Calculated properties

With r²SCAN0, we obtain for matlockite-type BaClF a T_Debye of 253 K.